We ran DFT (LDA) on a neutral Cs vacancy in Cs2TeI4 (I4/mmm) (28-atom cell, from the pure elements) (remark: doubtful: it includes the strain energy of another functional's geometry) and found that its energy of formation is 3.90 eV.

We ran TM on a neutral palladium interstitial (Pd(i)) in Sr3Pd4Sb4 (Immm) (33-atom supercell, referenced to the pure elements) (remark: doubtful: it includes the strain energy of another functional's geometry) and found that its energy of formation is 0.08 eV.

When the neutral chlorine vacancy (V(Cl)) in Rb2PdBr4Cl2 (I4/mmm) (36-atom supercell, referenced to the pure elements) is calculated with DFT-HSE06 (remark: doubtful: it includes the strain energy of another functional's geometry), the energy of formation is 0.74 eV.

We ran vdW-DF3-opt2 on the neutral bismuth vacancy (V(Bi)) in Pd6ZnBi (P4/mmm) (32-atom supercell, referenced to the pure elements) (remark: doubtful: it includes the strain energy of another functional's geometry) and found that its energy of formation is 2.87 eV.